First-principles data

WC gives intermetallic Fe₄Co₃Ni (P4/mmm, no. 123) (+1% uniaxial strain along [110]) a net magnetic moment μ of 2.12 μB per atom.